Compound; Space group; Case; Theory; Remark; Result
rhombohedral ScVN₂; R3̄m; -; HSE; without LO-TO splitting; highest optical phonon frequency at Γ 674 cm-1
cubic perovskite CaZrO₃; -; -; optB88-vdW; "doubtful: the result may have an error that comes from the set-up or the analysis; without LO-TO splitting"; highest optical phonon frequency at Γ 593 cm-1
monoclinic Al₄S₄TeSe; Cm; (100) in-plane biaxial strain of -3%; HSE06+D3(BJ); -; V/N 20.2 Å^3/atom
cubic perovskite RbMgCl₃; -; (110) in-plane biaxial strain of +1%; PBEsol+D3; without LO-TO splitting; highest optical phonon frequency at Γ 289 cm-1
trigonal CsYSe₂; P3̄m1; -; LDA+SOC; -; harmonic mean of the directional hole effective masses 0.400 mₑ
tetragonal BaCdCu₂Zn; I4̄m2; at the lattice parameters of BaCdAu₂Zn; BEEF-vdW; -; DOS near EF (about ±0.2 eV) 0.461 states/eV per atom
VIr3; P63/mmc; -; MS-B86bl; doubtful; DOS near EF (about ±0.2 eV) 0.357 states/eV per atom
orthorhombic Cu₃Ni₃Sn₂; Fmmm; -; GGA-PBEsol; -; "DOS near EF (about ±0.4 eV) 0.523 states/eV per atom; VRH shear modulus G 54.32 GPa; Young's modulus E in the Hill approximation 146.6 GPa; maximum zone-centre vibrational frequency of the computational cell 252.0 cm-1; Hill-averaged Poisson ratio 0.350; longitudinal sound speed in the polycrystalline material 4.942 km/s"
Si7C; P-4m2; -; LAK; -; V/N 17.6 Å^3/atom
tetragonal Ga₂At₃; I4₁/amd; -; r²SCAN; without LO-TO splitting; highest optical phonon frequency at Γ 106 cm-1
Ti3FeRh2; P4/mmm; -; r²SCAN; "doubtful: the cells may be in different spin or electronic states, so their differences needn't come from the stated change; without LO-TO splitting"; highest optical phonon frequency at Γ 315 cm-1
tetragonal Hg₃SnSeTe₃; P4/mmm; -; PET-OMAD-S (machine-learned potential); without LO-TO splitting; highest optical phonon frequency at Γ 143 cm-1
monoclinic Na₄GaICl₄; C2/m; -; GGA-PBEsol; -; bulk elastic modulus 23 GPa
orthorhombic MgAu₂SiSe₄; Pmn2₁; -; DD-r2SCANH; -; computed smallest valence-to-conduction band gap at the same k-point 2.455 eV
rhombohedral CdAl₄As₄Se; R3m; -; PET-OMat-S (machine-learned potential); -; formation energy -0.50 eV/atom
monoclinic ordered Ge₀.₂Si₀.₈; C2/m; -; r²SCAN; -; "length of lattice vector a 12.85 angstrom; cell length b 3.876 angstrom; cell length c 9.491 angstrom; volumetric mass density 2.986 g/cm³; average nearest-neighbor distance 2.360 angstrom; conventional unit cell angle β 119.5 °"